DFT results

Compound & Symmetry & Functional & Result \\
\hline
YLa3Sr3Te8 & R-3m, No. 166 & r²SCAN+rVV10 & Te 5p PDOS per atom integrated over occupied states 4.8; occupied Te 5p band center relative to the Fermi level -3.54 eV \\
RhRuSc2 & Fm-3m, No. 225 & DFT-r2SCAN & Sc 3d PDOS per atom integrated over occupied states 1.8; occupied Sc 3d band center relative to the Fermi level -2.09 eV; Ru 4d PDOS per atom integrated over occupied states 7.6; occupied Ru 4d band center relative to the Fermi level -1.75 eV; Rh 4d PDOS per atom integrated over occupied states 8.4; occupied Rh 4d band center relative to the Fermi level -2.56 eV \\
C17H23NO4 & P1, No. 1 & r²SCAN+rVV10 & N 2p PDOS per atom integrated over occupied states 3.1; occupied N 2p band center relative to the valence band maximum -3.71 eV \\
SnHfNiS3 & Cmcm, No. 63 & r²SCAN+rVV10 & S 3p PDOS per atom integrated over occupied states 4.6; occupied S 3p band center relative to the valence band maximum -4.38 eV \\
NiCr3P6Te2O24 & P1 & r²SCAN+U & Te 5s PDOS per atom integrated over occupied states 1.7; occupied Te 5s band center relative to the valence band maximum -10.43 eV; Te 5p PDOS per atom integrated over occupied states 2.0; occupied Te 5p band center relative to the valence band maximum -5.06 eV; O 2p PDOS per atom integrated over occupied states 5.0; occupied O 2p band center relative to the valence band maximum -3.98 eV \\
Nd3CoAlS7 & P63 & DFT-r2SCAN & Nd 5d PDOS per atom integrated over occupied states 1.8; Co 3d PDOS per atom integrated over occupied states 7.4; occupied Co 3d band center relative to the valence band maximum -2.43 eV; Al 3p PDOS per atom integrated over occupied states 1.6; S 3p PDOS per atom integrated over occupied states 4.8; occupied S 3p band center relative to the valence band maximum -2.45 eV \\
AlAu4Mg & C2/m, No. 12 & DFT-r2SCAN & Au 5d PDOS per atom integrated over occupied states 9.7; occupied Au 5d band center relative to the Fermi level -4.94 eV; Al 3p PDOS per atom integrated over occupied states 2.6; occupied Al 3p band center relative to the Fermi level -4.61 eV \\
CuEuSF & P4/nmm, No. 129 & DFT-r2SCAN & Eu 5d PDOS per atom integrated over occupied states 0.9; occupied Eu 5d band center relative to the valence band maximum -5.92 eV; Eu 4f PDOS per atom integrated over occupied states 6.9; occupied Eu 4f band center relative to the valence band maximum -0.14 eV; Cu 3d PDOS per atom integrated over occupied states 9.8; occupied Cu 3d band center relative to the valence band maximum -3.58 eV \\